MACE-MPA-0 (machine-learned potential) predicts that Ni2SnSb (P-6m2) has a second-order elastic constant C44 of 70.13 GPa, a νH of 0.292, a longitudinal sound velocity vl (polycrystalline) of 4.533 km s⁻¹, a transverse wave speed cT in a polycrystalline solid of 2.459 km s⁻¹ and a Debye temperature from elastic constants of 313.7 K.